r²SCAN predicts that Al3Mo8N16 (R-3m) (face: (0 0 1), rich: N) has a minimum surface energy among (001) terminations at the N-rich end of the chemical potential range of 1.61 J/m².

r²SCAN predicts that TaRe3N6 (P63/mcm) (face: (0 0 1), rich: N) has a minimum surface energy among (001) terminations at the N-rich end of the chemical potential range of 0.70 J/m² and a work function of the energetically preferred (001) termination in the nitrogen-rich limit of 7.36 eV.